rev-vdW-DF2 gives the reaction (Cp)* → cyclo[CCHCHCHCH]* + H* on Ru/Si-terminated CsCl-type RuSi(110) (remark: not checked against measurements) a reaction energy with each species adsorbed separately of 0.36 eV. ωB97M-V//r2SCAN+rVV10 gives the reaction C2H3O2* + H* → AcOH at a full inhibitor layer of acetic acid (bound by AcOH + OH* → C2H3O2* + H2O; 5.4 per nm²) on amorphous Al2O3 with 7.2×10¹⁴ OH/cm² (cell footprint 1.11 nm²) (remark: r2SCAN+rVV10 missed its lab check on layers' densities and losses; one patch of a glass that a learned potential made; the slab has a lower form) a heat of reaction at the DFT energy level (ΔE), to adsorbed products of 1.34 eV. optB88-vdW//rev-vdW-DF2 gives the reaction Ti(N(CH3)2)2(Cp)* → Ti(N(CH3)2)(Cp)* + N(CH3)2* on N/Ti-terminated TiN(100) (remark: this method puts whole depositions too far uphill) a reaction energy with each species adsorbed separately of 0.53 eV. r2SCAN on r2SCAN+rVV10 geometries gives the reaction Si-CH3 + HF → Si-F + CH4 of one molecule with one Si-CH3 bond in hydrogenated amorphous silicon carbide (a-SiC:H, 42 at.% H, Si40C44H60 cell) (one representative bond, d(Si–C) = 1.88 Å, attacked Si bound to 1 H + 3 C, leaving C to 3 H + 1 Si, angles to the bond at C = 109°, 111°, 115°) (remark: the same calculation in r2SCAN+rVV10 missed its lab check on reaction energies; the glass is a bond-switching model) a reaction energy E_rxn (w.r.t. the isolated molecule and bare glass, by-product outgassed, negative if downhill) of -1.91 eV. RPBE//rev-vdW-DF2 gives N(CH3)3* -> CH3N(CH2)CH3* + H* on δ-Ni2Si(100) with Ni termination, in the b < a < c setting (remark: not checked against measurements) a reaction energy with each species adsorbed separately of 0.60 eV. rev-vdW-DF2//r2SCAN+rVV10 gives the reaction MoCl5 → MoCl4* + Cl* on non-crystalline RuO2 skin on Ru(0001) carrying 3.8 OH groups per nm² (native oxide of ruthenium, modelled) (cell footprint 1.57 nm²) (remark: not checked against measurements; its electronic state is in doubt; one patch of a glass that a learned potential made; other bonds change too) an E(adsorbed products) − E(separated reactants) of -2.17 eV. optB88-vdW//r2SCAN+rVV10 gives the reaction [C4H9S]* + HfCp2Me2 → Me* + [C4H9S]Hf(C5H5)2Me (HfCp2Me2 = bis(cyclopentadienyl)dimethylhafnium) at a full inhibitor layer of butanethiol (bound by BuSH + OH* → C4H9S* + H2O; 3.3 per nm²), less one molecule per cell, on amorphous HfO2 with 6.7×10¹⁴ OH/cm² (cell footprint 1.19 nm²) (remark: not checked against measurements; one patch of a glass that a learned potential made) an E(adsorbed products) − E(separated reactants) of 0.14 eV and a reaction energy including product desorption, relative to the separated reactants of 1.54 eV. RPBE//rev-vdW-DF2 predicts that the loss of I from the adsorbed amidinate complex Al(Me-amd)I to form Al(Me-amd)* + I* on CoAl(110) with a mixed Al–Co top layer (Me-amd: N,N'-dimethylacetamidinate) (remark: this method puts whole depositions too far uphill; a bond is so stretched that an adsorbate may be little more than its pieces) has a reaction energy with each species adsorbed separately of -0.15 eV.